At the DFT (r2SCAN) level, BaRhAuP (P4/nmm, #129) shows a hyperbolic bandwidth of 0.00 eV and an interband ε_2 averaged over 800–2500 nm of 27.